* trigonal Ni2BiNaO6 (P312): r2SCAN meta-GGA density 5.56 g cm⁻³, E_hull (compound itself excluded from the hull) 104 meV per atom, atomization energy per atom 4.08 eV per atom